Calculated properties

Compound  Symmetry  Functional  Volume per atom [A^3/atom]
LiSrP  P63/mmc  SevenNet-l3i5+D3(BJ) (machine-learned potential)  21.2